Relaxed structures from a DFT study of an Al vacancy near the interface of Si3N4 on the polar faces of Al0.25Ga0.75N

They can include metastable forms and reference structures, such as a clean host or a free molecule. Learned potentials proposed many of the starting structures, and made any amorphous part.

A periodic cell (Al19Ga55H21N146Si50, charge +2, net moment 1 μB), relaxed in r2SCAN:
291
Lattice="11.4786 0 0 -0.4415 11.4701 0 -0.3003 -0.2072 23.7841" pbc="T T T"
H 7.339 10.27 0.009
N 0.036 6.674 0.526
N 9.149 4.439 0.666
N 6.938 1.994 0.767
N 3.753 2.669 0.83
N 0.708 3.654 0.784
N 6.062 5.025 0.771
N 2.131 8.902 0.815
N 10.59 9.743 0.841
N 4.307 11.07 0.759
N 10.282 1.158 0.911
N 3.087 5.783 0.935
N 8.3 7.412 0.905
N 5.227 8.031 0.899
N 11.393 1.382 1.023
N 7.459 10.422 1.003
Ga 10.153 7.841 1.336
Ga 6.535 0.283 1.441
Ga 8.509 2.729 1.4
Ga 5.606 3.198 1.409
Ga 10.939 4.884 1.414
Ga 7.802 5.624 1.444
Ga 1.784 7.02 1.376
Ga 3.392 0.865 1.483
Ga 2.482 4.08 1.453
Al 4.732 6.259 1.463
Ga 3.908 9.321 1.496
Al 0.859 10.08 1.494
Al 9.185 10.772 1.528
Ga 6.946 8.622 1.559
N 8.756 2.527 3.297
N 10.943 4.847 3.32
N 10.097 7.851 3.288
N 0.858 10.097 3.333
N 9.194 10.904 3.344
N 6.511 0.203 3.374
N 3.458 0.938 3.384
N 0.369 1.714 3.42
N 5.632 3.312 3.354
N 2.549 4.057 3.396
N 7.808 5.552 3.358
N 4.804 6.324 3.372
N 1.721 7.119 3.363
N 3.886 9.316 3.412
N 6.926 8.609 3.454
Al 3.02 5.819 3.935
Ga 1.653 0.473 4.01
Ga 10.118 1.251 3.986
Ga 6.955 2.006 3.986
Ga 3.862 2.768 4
Ga 0.784 3.479 3.965
Ga 9.197 4.312 3.994
Al 6.067 5.054 3.982
Ga -0.041 6.598 4.008
Ga 8.32 7.345 3.993
Al 5.197 8.064 4.03
Al 2.139 8.847 4.02
Ga 10.545 9.629 4.002
Ga 7.407 10.419 4.039
Ga 4.328 11.129 4.056
N 10.067 1.222 5.931
N 6.965 1.951 5.926
N 3.877 2.74 5.93
N 0.763 3.548 5.938
N 9.237 4.3 5.921
N 6.094 5.036 5.859
N 2.985 5.837 5.851
N -0.042 6.557 5.947
N 8.326 7.358 5.916
N 5.178 8.123 5.899
N 2.154 8.846 5.905
N 10.537 9.644 5.919
N 1.696 0.439 5.954
N 7.4 10.446 5.959
N 4.357 11.124 5.99
Ga 8.744 2.497 6.544
Ga 2.548 4.046 6.54
Al 10.976 4.798 6.543
Ga 7.856 5.556 6.517
Ga 4.758 6.312 6.531
Al 1.711 7.086 6.508
Ga 6.96 8.628 6.533
Al 3.884 9.358 6.544
Al 6.529 0.207 6.568
Ga 3.447 0.96 6.603
Ga 0.372 1.74 6.574
Ga 5.646 3.259 6.554
Ga 10.104 7.861 6.561
Ga 0.832 10.133 6.604
Ga 9.198 10.913 6.575
N 10.983 4.787 8.431
N 7.816 5.551 8.441
N 1.719 7.088 8.389
N 3.915 9.323 8.424
N 6.524 0.209 8.456
N 0.41 1.693 8.545
N 8.744 2.499 8.474
N 5.618 3.28 8.501
N 2.605 3.999 8.494
N 4.818 6.31 8.481
N 10.099 7.902 8.49
N 6.938 8.615 8.463
N 9.205 10.905 8.513
N 3.418 0.998 8.551
N 0.843 10.182 8.559
Ga 9.191 4.31 9.041
Ga -0.044 6.595 9.044
Ga 8.309 7.352 9.035
Al 5.215 8.083 9.044
Ga 10.081 1.231 9.124
Ga 6.968 1.994 9.109
Al 3.89 2.755 9.124
Ga 0.833 3.511 9.145
Al 6.098 5.028 9.061
Ga 3.013 5.806 9.101
Ga 2.152 8.843 9.133
Ga 7.42 10.399 9.098
Ga 4.298 11.125 9.088
Al 1.711 0.452 9.195
Ga 10.551 9.684 9.213
N 6.126 4.996 10.948
N 8.344 7.376 10.938
N 5.21 8.082 10.925
N 3.897 2.761 11.02
N 9.188 4.31 10.958
N 2.963 5.832 11.043
N -0.018 6.635 10.962
N 7.427 10.401 11.049
N 4.252 11.041 11.02
N 1.688 0.455 11.128
N 10.063 1.29 11.063
N 7.029 1.972 11.072
N 0.813 3.49 11.141
N 2.182 8.791 11.089
N 10.556 9.748 11.223
Ga 10.96 4.858 11.529
Ga 6.462 0.155 11.587
Al 8.777 2.575 11.575
Ga 5.668 3.229 11.639
Ga 7.855 5.614 11.588
Ga 4.78 6.267 11.555
Ga 10.1 7.894 11.613
Ga 6.982 8.591 11.571
Al 3.928 9.258 11.621
Ga 3.483 0.968 11.722
Al 0.341 1.709 11.668
Al 1.67 7.058 11.683
Ga 2.595 4.054 11.79
Ga 9.124 11.019 11.757
Ga 0.947 10.104 11.862
H 3.821 1.153 13.314
H 0.191 1.545 13.25
N 6.078 -0.035 13.411
N 8.921 2.946 13.378
N 5.007 6.103 13.448
N 10.793 5.18 13.46
N 8.073 5.766 13.502
N 10.006 7.801 13.507
N 6.989 8.279 13.459
N 1.403 7.127 13.56
N 4.072 8.673 13.563
N 5.569 3.144 13.72
N 2.937 4.275 13.667
N 9.005 -0.01 13.783
N 1.623 9.81 13.787
H 6.54 3.389 13.946
H -0.017 4.516 13.87
Si 9.138 4.557 13.934
Si 8.403 7.405 14.002
Si 5.499 7.605 14.04
H 4.271 9.611 13.951
Si -0.205 6.816 14.115
Si 4.551 4.653 14.201
H 0.426 2.681 14.289
Si 2.403 8.318 14.308
H 9.312 10.965 14.321
Si 5.567 1.322 14.4
Si 8.805 1.712 14.535
Si 6.945 11.17 14.467
N 0.548 3.369 15.049
N 7.231 1.373 15.114
Si 2.174 3.889 15.132
Si 0.95 10.6 15.059
N 1.569 0.807 15.302
N 10.71 10.646 15.434
N 9.189 4.316 15.607
N 10.067 1.82 15.734
N 3.386 2.747 15.713
N 8.474 7.845 15.713
N 4.657 0.457 15.76
N 5.696 7.645 15.755
N 6.598 10.173 15.787
N 4.717 4.853 15.932
N -0.381 6.75 15.875
Si -0.072 0.825 15.982
Si 10.582 3.433 16.03
N 2.812 8.035 16.012
Si 3.041 1.179 16.119
H 9.026 5.114 16.204
N 1.949 5.224 16.284
Si 7.042 8.581 16.275
Si 9.819 7.575 16.733
Si 4.384 7.933 16.746
N 1.301 10.049 16.726
Si 4.572 3.359 16.818
Si 5.273 10.869 16.757
H 6.443 2.056 16.889
Si 0.5 5.731 17.015
Si 3.464 5.402 17.051
Si -0.363 10.212 17.057
Si 2.517 9.172 17.425
N 4.253 9.582 17.379
N 11.023 4.122 17.514
N 5.736 2.38 17.558
N -0.143 0.371 17.714
H 6.815 6.057 17.714
N 10.332 8.931 17.749
N 2.598 1.363 17.764
N 6.873 0.137 18.011
N 9.417 6.44 17.95
N 4.074 6.709 17.957
N 7.101 8.762 17.992
N 3.551 4.019 18.057
H 2.09 0.609 18.196
N 0.617 6.734 18.445
Si 7.944 6.024 18.654
Si 7.39 10.363 18.682
Si 2.719 2.745 18.757
H 8.568 2.156 18.943
Si 5.929 1.302 18.985
Si 10.035 3.929 18.953
Si 10.433 0.627 19.105
N 8.349 4.448 19.218
Si 10.583 6.522 19.23
N 2.123 8.849 19.172
N 9.016 10.67 19.295
N 9.503 2.154 19.357
Si 10.155 9.299 19.452
Si 6.525 8.143 19.557
Si 4.281 6.308 19.672
N 5.027 -0.057 19.802
N 1.376 3.07 19.813
Si 1.619 7.278 19.785
N 3.859 2.287 19.942
N 10.939 4.991 19.947
N 5.419 4.926 20.044
N 2.583 5.881 20.134
N 7.521 6.888 20.117
N 4.922 7.951 20.123
N 6.683 9.777 20.145
N 6.424 2.511 20.228
N 9.925 7.795 20.159
N 2.196 0.316 20.328
Si 7.065 4.118 20.297
N 0.006 9.904 20.42
Si 1.757 10.064 20.407
Si 1.165 4.678 20.462
Si 3.819 0.737 20.633
Si 4.893 3.374 20.617
Si 4.828 9.759 20.638
N 11.095 0.963 20.737
Si 1.201 1.617 20.828
H -0.365 10.7 20.945
Si 9.636 1.644 21.339
Si 8.722 7.433 21.321
N 0.719 7.373 21.415
H 0.173 8.235 21.375
N 3.185 9.885 21.52
Si 7.316 10.178 21.709
N 8.439 0.446 21.843
N 7.305 4.372 22.04
N 0.772 4.81 22.16
N 9.541 6.062 22.218
N 8.276 8.847 22.16
N 5.597 10.216 22.246
N 4.075 0.947 22.322
H 7.674 0.968 22.29
N 10.03 3.05 22.273
N 4.47 3.644 22.271
N 1.629 2.231 22.392
H 5.398 6.159 22.411
Si -0.149 6.239 22.494
Si 8.912 4.452 22.668
Si 5.711 4.77 22.8
Si 4.088 10.841 22.786
Si 3.386 2.396 22.887
Si 0.355 3.33 22.894
H 1.895 8.659 23.577
H 10.169 9.515 23.603
H 7.942 7.355 23.678
H 4.957 7.868 23.662

A periodic cell (Al19Ga55H21N146Si50, net moment 3 μB), relaxed in r2SCAN:
291
Lattice="11.4786 0 0 -0.4415 11.4701 0 -0.3003 -0.2072 23.7841" pbc="T T T"
H 7.473 10.255 0.046
N 0.038 6.688 0.525
N 9.161 4.418 0.674
N 9.995 1.111 0.815
N 6.964 1.99 0.819
N 3.764 2.669 0.839
N 0.749 3.668 0.813
N 6.074 5.018 0.783
N 2.133 8.912 0.837
N 4.297 11.07 0.766
N 8.311 7.383 0.929
N 5.239 8.029 0.917
N 10.596 9.748 0.888
N 3.106 5.799 0.958
N 7.476 10.388 1.048
Ga 8.677 2.573 1.344
Ga 10.157 7.854 1.342
Ga 6.555 0.269 1.421
Ga 5.643 3.181 1.417
Ga 10.95 4.856 1.411
Ga 1.784 7.022 1.372
Ga 3.364 0.868 1.487
Ga 2.493 4.088 1.453
Ga 7.829 5.575 1.455
Al 4.753 6.257 1.471
Ga 3.917 9.32 1.502
Al 0.863 10.107 1.513
Al 9.214 10.871 1.546
Ga 6.968 8.609 1.57
N 8.77 2.512 3.312
N 10.95 4.839 3.329
N 10.108 7.842 3.304
N 6.523 0.188 3.376
N 3.472 0.933 3.397
N 0.392 1.697 3.437
N 5.642 3.308 3.371
N 2.566 4.056 3.407
N 7.818 5.541 3.377
N 4.819 6.319 3.386
N 1.729 7.114 3.373
N 3.897 9.309 3.424
N 0.871 10.089 3.357
N 9.204 10.891 3.383
N 6.937 8.595 3.473
Ga 0.793 3.46 3.942
Al 3.031 5.814 3.928
Ga 1.665 0.47 4.016
Ga 10.14 1.249 3.963
Ga 6.982 2 3.961
Ga 3.875 2.762 3.997
Ga 9.203 4.284 3.983
Al 6.08 5.045 3.986
Ga -0.034 6.585 4.004
Ga 8.332 7.331 3.993
Al 5.21 8.059 4.034
Al 2.148 8.841 4.021
Ga 10.55 9.626 4.003
Ga 7.423 10.411 4.036
Ga 4.345 11.128 4.05
N 10.079 1.217 5.941
N 6.975 1.944 5.925
N 3.888 2.736 5.938
N 0.775 3.547 5.941
N 9.247 4.295 5.928
N 6.104 5.032 5.869
N 2.997 5.835 5.856
N 8.337 7.352 5.926
N 5.188 8.118 5.909
N 2.167 8.839 5.913
N 10.549 9.636 5.931
N 1.713 0.43 5.971
N -0.031 6.551 5.955
N 7.408 10.439 5.969
N 4.369 11.118 5.996
Ga 8.755 2.489 6.533
Ga 5.66 3.25 6.545
Ga 2.556 4.041 6.531
Al 10.986 4.79 6.535
Ga 7.87 5.548 6.512
Ga 4.768 6.306 6.528
Al 1.721 7.08 6.504
Ga 6.972 8.625 6.53
Al 3.894 9.356 6.542
Al 6.541 0.204 6.561
Ga 3.461 0.955 6.6
Ga 0.381 1.736 6.557
Ga 10.115 7.856 6.558
Ga 0.842 10.127 6.601
Ga 9.209 10.912 6.567
N 10.992 4.785 8.433
N 7.825 5.548 8.444
N 1.728 7.086 8.391
N 3.925 9.322 8.427
N 6.533 0.207 8.458
N 0.42 1.692 8.545
N 8.752 2.497 8.475
N 5.629 3.278 8.502
N 2.615 3.997 8.495
N 4.828 6.308 8.485
N 10.107 7.899 8.494
N 6.946 8.613 8.467
N 9.213 10.902 8.517
N 3.431 0.995 8.555
N 0.852 10.177 8.561
Ga 9.2 4.307 9.036
Ga -0.035 6.592 9.039
Ga 8.316 7.349 9.029
Al 5.223 8.081 9.04
Ga 10.091 1.23 9.115
Ga 6.978 1.993 9.104
Al 3.9 2.752 9.12
Ga 0.843 3.507 9.138
Al 6.107 5.025 9.058
Ga 3.022 5.803 9.097
Ga 2.16 8.841 9.13
Ga 7.429 10.399 9.096
Ga 4.309 11.125 9.088
Al 1.72 0.45 9.185
Ga 10.559 9.683 9.208
N 6.133 4.996 10.949
N 8.348 7.376 10.935
N 5.216 8.082 10.923
N 3.907 2.76 11.017
N 9.197 4.312 10.957
N 2.97 5.835 11.042
N -0.011 6.637 10.959
N 4.264 11.041 11.024
N 1.694 0.452 11.115
N 10.071 1.291 11.061
N 7.039 1.975 11.072
N 0.822 3.492 11.141
N 2.189 8.793 11.088
N 7.434 10.405 11.053
N 10.563 9.75 11.222
Ga 10.97 4.861 11.528
Ga 6.47 0.161 11.594
Al 8.787 2.576 11.573
Ga 5.675 3.227 11.637
Ga 7.863 5.616 11.588
Ga 4.788 6.269 11.556
Ga 10.105 7.895 11.607
Ga 6.988 8.593 11.566
Al 3.934 9.26 11.617
Ga 3.483 0.965 11.725
Al 0.352 1.705 11.66
Al 1.676 7.061 11.681
Ga 2.607 4.054 11.787
Ga 9.134 11.022 11.759
Ga 0.953 10.108 11.863
H 0.214 1.525 13.239
H 3.763 1.138 13.303
N 6.098 0.002 13.423
N 8.934 2.95 13.375
N 5.021 6.111 13.449
N 10.795 5.197 13.455
N 8.077 5.772 13.502
N 10.001 7.814 13.498
N 6.99 8.286 13.453
N 1.403 7.141 13.553
N 4.075 8.684 13.558
N 5.588 3.147 13.726
N 2.964 4.285 13.657
N 9.024 -0.004 13.792
N 1.619 9.821 13.787
H 6.561 3.397 13.939
H -0.011 4.533 13.869
Si 9.147 4.564 13.932
Si 8.403 7.416 14.004
Si 5.502 7.617 14.041
H 4.271 9.62 13.951
Si -0.207 6.836 14.114
Si 4.569 4.661 14.206
H 0.462 2.671 14.276
Si 2.401 8.33 14.309
H 9.332 10.973 14.334
Si 5.609 1.345 14.435
Si 8.841 1.722 14.545
Si 6.964 11.184 14.48
N 0.571 3.39 15.005
N 7.267 1.387 15.137
Si 2.19 3.91 15.12
Si 0.942 10.606 15.066
N 1.569 0.81 15.322
N 10.709 10.647 15.45
N 9.201 4.311 15.601
N 10.114 1.837 15.722
N 3.394 2.756 15.704
N 8.471 7.86 15.708
N 4.671 0.475 15.765
N 5.697 7.658 15.752
N 6.598 10.183 15.788
N 4.728 4.857 15.934
N -0.377 6.789 15.864
Si -0.067 0.813 16.039
Si 10.625 3.457 16.013
N 2.819 8.042 16.003
Si 3.044 1.192 16.123
H 9.047 5.11 16.201
N 1.963 5.259 16.252
Si 7.042 8.592 16.287
Si 9.812 7.586 16.737
Si 4.383 7.939 16.746
N 1.303 10.032 16.714
Si 4.568 3.367 16.827
Si 5.274 10.875 16.77
H 6.442 2.072 16.915
Si 3.463 5.412 17.045
Si 0.508 5.756 17
Si -0.356 10.203 17.078
Si 2.514 9.172 17.434
N 4.248 9.587 17.376
N 11.074 4.223 17.451
N 5.726 2.392 17.575
H 6.797 6.082 17.716
N -0.12 0.332 17.753
N 2.6 1.374 17.766
N 10.32 8.93 17.753
N 9.394 6.449 17.94
N 6.849 0.138 18.018
N 3.531 4.026 18.047
N 4.071 6.716 17.952
N 7.083 8.773 17.999
H 2.048 0.637 18.176
H 8.721 2.184 18.32
N 0.604 6.754 18.437
Si 7.924 6.026 18.661
Si 7.373 10.374 18.706
N 9.59 2.227 18.846
Si 2.703 2.756 18.766
Si 10.033 3.914 18.867
Si 5.92 1.301 19.004
Si 10.356 0.719 19.095
N 8.336 4.457 19.201
Si 10.565 6.525 19.223
N 2.107 8.861 19.171
N 8.991 10.699 19.268
Si 10.119 9.323 19.452
Si 6.503 8.146 19.565
Si 4.269 6.296 19.676
N 4.992 -0.052 19.806
N 1.342 3.072 19.791
Si 1.603 7.283 19.784
N 10.912 4.98 19.91
N 3.835 2.304 19.956
N 5.412 4.919 20.038
N 2.566 5.884 20.122
N 7.502 6.896 20.118
N 4.896 7.946 20.121
N 6.404 2.495 20.246
N 9.902 7.805 20.151
N 6.649 9.775 20.154
N 2.154 0.334 20.33
Si 7.089 4.08 20.298
N -0.028 9.92 20.421
Si 1.719 10.079 20.407
Si 1.115 4.674 20.455
Si 3.782 0.748 20.637
Si 4.887 3.379 20.629
Si 4.787 9.752 20.643
N 11.006 1.018 20.74
Si 1.149 1.639 20.828
H -0.385 10.758 20.889
Si 8.707 7.427 21.325
N 0.699 7.378 21.401
H 0.148 8.236 21.364
N 3.137 9.889 21.517
Si 7.261 10.152 21.741
N 8.347 0.375 21.841
H 7.525 0.98 21.931
Si 9.816 1.345 21.966
N 7.311 4.358 22.04
N 0.752 4.815 22.151
N 9.534 6.061 22.214
N 8.239 8.828 22.17
N 5.539 10.178 22.247
N 4.055 0.943 22.323
N 10.04 3.068 22.296
N 4.476 3.641 22.284
N 1.629 2.255 22.379
H 5.411 6.146 22.422
Si -0.161 6.242 22.498
Si 8.925 4.431 22.677
Si 5.728 4.757 22.813
Si 4.052 10.834 22.794
Si 3.377 2.398 22.896
Si 0.354 3.339 22.94
N 10.455 0.877 23.577
H 1.891 8.678 23.598
H 7.951 7.315 23.701
H 4.975 7.872 23.68
H 10.191 9.556 23.651

A periodic cell (Al19Ga55H21N146Si50, charge -1, net moment 2 μB), relaxed in r2SCAN:
291
Lattice="11.4786 0 0 -0.4415 11.4701 0 -0.3003 -0.2072 23.7841" pbc="T T T"
H 7.499 10.272 0.057
N 0.039 6.689 0.527
N 9.16 4.42 0.678
N 9.996 1.124 0.825
N 6.958 1.986 0.826
N 0.745 3.672 0.82
N 6.073 5.006 0.796
N 4.324 11.059 0.775
N 3.74 2.639 0.858
N 8.331 7.389 0.942
N 5.252 8.019 0.93
N 2.135 8.896 0.863
N 10.633 9.776 0.91
N 3.105 5.792 0.977
N 7.493 10.396 1.06
Ga 10.186 7.895 1.348
Ga 6.529 0.26 1.421
Ga 3.104 0.767 1.434
Ga 8.664 2.573 1.351
Ga 5.606 3.147 1.425
Ga 10.951 4.867 1.415
Ga 1.792 7.037 1.376
Ga 2.5 4.074 1.458
Ga 7.829 5.581 1.46
Al 4.754 6.253 1.479
Ga 3.919 9.327 1.501
Al 0.948 10.27 1.484
Ga 6.978 8.615 1.57
Al 9.234 10.877 1.557
N 8.766 2.516 3.321
N 10.948 4.845 3.335
N 10.111 7.849 3.313
N 6.524 0.189 3.385
N 3.466 0.94 3.395
N 5.639 3.309 3.38
N 2.564 4.056 3.418
N 7.818 5.545 3.383
N 4.821 6.321 3.397
N 1.73 7.113 3.386
N 3.899 9.311 3.432
N 0.872 10.096 3.369
N 9.206 10.895 3.397
N 0.387 1.704 3.478
N 6.94 8.598 3.478
Ga 0.794 3.466 3.946
Al 3.03 5.814 3.925
Ga 1.676 0.469 4.018
Ga 10.137 1.252 3.971
Ga 6.976 2 3.957
Ga 3.867 2.739 3.984
Ga 9.203 4.287 3.984
Al 6.078 5.043 3.986
Ga -0.032 6.592 4.004
Ga 8.337 7.338 3.99
Al 5.208 8.066 4.032
Al 2.142 8.852 4.012
Ga 10.572 9.636 3.997
Ga 7.423 10.416 4.034
Ga 4.326 11.147 4.031
N 6.973 1.947 5.931
N 3.886 2.741 5.944
N 9.247 4.298 5.934
N 6.105 5.035 5.874
N 2.997 5.837 5.862
N 8.337 7.354 5.931
N 5.189 8.12 5.913
N 2.167 8.841 5.918
N 10.547 9.64 5.938
N 1.71 0.434 5.989
N 10.072 1.22 5.956
N 0.774 3.555 5.955
N -0.033 6.555 5.962
N 7.408 10.441 5.975
N 4.368 11.121 5.998
Ga 0.38 1.739 6.549
Ga 8.751 2.492 6.534
Ga 5.655 3.251 6.541
Ga 2.559 4.043 6.527
Al 10.986 4.795 6.538
Ga 7.87 5.551 6.51
Ga 4.767 6.309 6.523
Al 1.722 7.085 6.5
Ga 6.972 8.628 6.526
Al 3.893 9.361 6.534
Al 6.537 0.205 6.556
Ga 3.462 0.958 6.593
Ga 10.115 7.861 6.555
Ga 0.842 10.13 6.596
Ga 9.208 10.912 6.565
N 10.989 4.789 8.44
N 7.823 5.551 8.448
N 1.728 7.088 8.393
N 3.924 9.324 8.428
N 6.533 0.209 8.46
N 8.75 2.501 8.482
N 5.628 3.28 8.506
N 2.614 4 8.501
N 4.827 6.309 8.488
N 10.106 7.901 8.498
N 6.945 8.615 8.47
N 9.212 10.904 8.522
N 3.431 0.998 8.56
N 0.419 1.695 8.551
N 0.851 10.178 8.567
Ga 9.198 4.31 9.035
Ga -0.036 6.596 9.037
Ga 8.315 7.352 9.027
Al 5.222 8.083 9.037
Ga 10.09 1.232 9.112
Ga 6.976 1.995 9.101
Al 3.899 2.754 9.116
Ga 0.842 3.509 9.133
Al 6.106 5.027 9.055
Ga 3.022 5.805 9.094
Ga 2.16 8.844 9.125
Ga 7.428 10.401 9.092
Ga 4.308 11.127 9.082
Al 1.719 0.453 9.181
Ga 10.559 9.685 9.205
N 8.348 7.377 10.936
N 5.215 8.083 10.924
N 3.906 2.763 11.018
N 9.195 4.314 10.96
N 6.132 4.998 10.95
N 2.969 5.838 11.044
N -0.012 6.639 10.961
N 4.263 11.041 11.024
N 1.694 0.454 11.117
N 10.07 1.293 11.062
N 7.037 1.975 11.074
N 0.821 3.494 11.144
N 2.188 8.794 11.09
N 7.433 10.406 11.054
N 10.563 9.751 11.225
Ga 10.969 4.862 11.526
Ga 6.469 0.161 11.592
Al 8.786 2.577 11.572
Ga 5.674 3.228 11.635
Ga 7.862 5.617 11.587
Ga 4.787 6.27 11.554
Ga 10.104 7.897 11.606
Ga 6.987 8.594 11.565
Al 3.933 9.261 11.615
Ga 3.485 0.967 11.72
Al 0.351 1.708 11.658
Al 1.675 7.063 11.68
Ga 2.606 4.056 11.785
Ga 9.134 11.022 11.755
Ga 0.953 10.11 11.861
H 0.214 1.527 13.237
H 3.777 1.142 13.303
N 6.096 -0.002 13.423
N 8.933 2.95 13.376
N 5.019 6.111 13.45
N 10.794 5.197 13.456
N 8.076 5.771 13.504
N 10 7.813 13.499
N 6.989 8.285 13.453
N 1.401 7.141 13.554
N 4.073 8.683 13.559
N 5.585 3.148 13.726
N 2.961 4.284 13.658
N 9.021 -0.004 13.794
N 1.618 9.82 13.79
H 6.558 3.395 13.941
H -0.012 4.533 13.869
Si 9.147 4.563 13.932
Si 8.402 7.415 14.005
Si 5.501 7.617 14.041
H 4.271 9.619 13.951
Si -0.209 6.835 14.116
Si 4.566 4.66 14.206
H 0.461 2.668 14.276
Si 2.4 8.329 14.311
H 9.329 10.973 14.335
Si 5.6 1.342 14.432
Si 8.837 1.721 14.545
Si 6.96 11.185 14.482
N 0.569 3.389 15.005
N 7.262 1.387 15.134
Si 2.188 3.909 15.121
Si 0.94 10.603 15.07
N 1.565 0.808 15.322
N 10.707 10.644 15.453
N 9.2 4.31 15.601
N 10.112 1.835 15.721
N 3.391 2.753 15.703
N 8.469 7.859 15.71
N 4.667 0.472 15.766
N 5.696 7.658 15.752
N 6.596 10.182 15.788
N 4.725 4.854 15.934
N -0.379 6.787 15.865
Si -0.07 0.81 16.043
Si 10.624 3.455 16.014
N 2.817 8.039 16.004
Si 3.041 1.189 16.125
H 9.049 5.109 16.203
N 1.961 5.257 16.252
Si 7.04 8.592 16.289
Si 9.81 7.583 16.741
Si 4.382 7.936 16.748
N 1.302 10.03 16.716
Si 4.565 3.364 16.828
Si 5.273 10.875 16.775
H 6.442 2.071 16.919
Si 3.46 5.409 17.049
Si 0.506 5.754 17.003
Si -0.356 10.201 17.084
Si 2.513 9.169 17.439
N 4.247 9.585 17.374
N 11.073 4.22 17.451
N 5.723 2.39 17.574
H 6.801 6.075 17.714
N -0.121 0.331 17.755
N 2.597 1.373 17.766
N 10.317 8.928 17.755
N 9.394 6.445 17.942
N 6.845 0.138 18.021
N 3.527 4.021 18.045
N 4.07 6.712 17.953
N 7.082 8.773 17.998
H 2.057 0.633 18.186
H 8.716 2.181 18.332
N 0.604 6.753 18.437
Si 7.924 6.02 18.664
Si 7.371 10.374 18.709
N 9.594 2.224 18.844
Si 2.708 2.751 18.773
Si 10.032 3.912 18.872
Si 5.907 1.302 19.012
Si 10.357 0.718 19.103
N 8.335 4.453 19.205
Si 10.566 6.522 19.227
N 2.105 8.858 19.172
N 8.991 10.698 19.267
Si 10.117 9.321 19.456
Si 6.503 8.145 19.569
Si 4.271 6.291 19.681
N 4.988 -0.058 19.803
N 1.348 3.069 19.795
Si 1.602 7.28 19.789
N 3.852 2.29 19.947
N 10.916 4.976 19.909
N 5.408 4.91 20.039
N 2.566 5.881 20.121
N 7.501 6.892 20.116
N 4.896 7.941 20.121
N 6.408 2.491 20.249
N 9.899 7.803 20.15
N 6.653 9.772 20.154
N 2.155 0.333 20.332
Si 7.088 4.078 20.307
N -0.027 9.919 20.418
Si 1.723 10.078 20.415
Si 1.117 4.669 20.463
Si 4.888 3.371 20.643
Si 3.784 0.738 20.65
N 11.006 1.016 20.745
Si 4.785 9.753 20.652
Si 1.15 1.637 20.838
H -0.384 10.753 20.892
Si 8.707 7.42 21.33
N 0.696 7.372 21.397
H 0.15 8.232 21.365
N 3.139 9.89 21.517
Si 7.258 10.147 21.747
N 8.352 0.368 21.847
H 7.533 0.969 21.98
Si 9.819 1.342 21.981
N 7.309 4.356 22.046
N 0.75 4.813 22.154
N 9.535 6.056 22.211
N 8.236 8.821 22.165
N 5.541 10.176 22.24
N 4.062 0.937 22.327
N 10.037 3.068 22.295
N 4.473 3.629 22.294
N 1.629 2.257 22.379
H 5.406 6.13 22.427
Si -0.16 6.24 22.51
Si 8.924 4.427 22.685
Si 5.724 4.745 22.832
Si 4.061 10.831 22.825
Si 3.375 2.381 22.926
Si 0.356 3.336 22.95
N 10.461 0.886 23.589
H 1.899 8.679 23.625
H 7.969 7.318 23.714
H 4.982 7.864 23.693
H 10.233 9.598 23.674
